Computed values

Bi4CaO9 [Cmc21], temperature: 300
functional: DFT (r2SCAN)
lattice thermal conductivity along c at 300 K by the Boltzmann equation in r2SCAN: 2.59 W/(m K)

SnHf2P(20-21) surface [P63/mmc]
functional: DFT (r2SCAN)
surface energy: 1.27 J/m2

TaSr3LiO6 [R-3c]
functional: DFT (r2SCAN)
density: 5.85 g/cm³
energy above competing phases: -19 meV/atom
cohesive energy: 5.99 eV/atom

Sc7Si2Te2 [Imm2]
functional: DFT (PBEsol)
mean linear thermal expansion at 300 K in the full quasi-harmonic approximation by PBEsol: 12.2 10⁻⁶/K
share of the positive part of the expansion at 300 K that modes with a negative Grüneisen parameter cancel, by PBEsol: 0.00 %

stannite Cu2CdSiTe4 [I-42m], temperature: 300
functional: DFT (r2SCAN)
lattice thermal conductivity along c at 300 K by the Boltzmann equation in r2SCAN: 4.13 W/(m K)

VCa2O3 [C2/m], temperature: 300
functional: Boltzmann equation in r²SCAN+U
mean width of the phonons, as a share of their frequency, at 300 K by the Boltzmann equation in r2SCAN+U: 0.97 %

InCdSbTe [R3m]
functional: r²SCAN+rVV10
rise of the highest Raman-active line for 1% of linear compression: 7.54 cm⁻¹

Zr2Hf2O [C2/m]
functional: DFT (r2SCAN)
formation energy: -1.20 eV/atom

Mg2SiO4(21-30) surface [P-3m1]
functional: DFT (r2SCAN)
surface energy: 1.74 J/m2

ZnMnTi2O6 [R3]
functional: r²SCAN+U, with HSE06's ε∞
static dielectric constant: 22.6

Cu2Sc [I4/mmm]
functional: linear response in r²SCAN
electron-phonon coupling λ in r2SCAN: 0.23

Ni4MgO8 [R-3m]
functional: r²SCAN+U
remark: without scattering by spins
lattice thermal conductivity along a at 300 K by the Boltzmann equation in r2SCAN+U: 44.46 W/(m K)
lattice thermal conductivity along b at 300 K by the Boltzmann equation in r2SCAN+U: 44.46 W/(m K)
lattice thermal conductivity along c at 300 K by the Boltzmann equation in r2SCAN+U: 9.68 W/(m K)
lattice thermal conductivity in its best direction at 300 K by the Boltzmann equation in r2SCAN+U: 44.46 W/(m K)
mean lattice thermal conductivity with one isotope of each element at 300 K by the Boltzmann equation in r2SCAN+U: 34.19 W/(m K)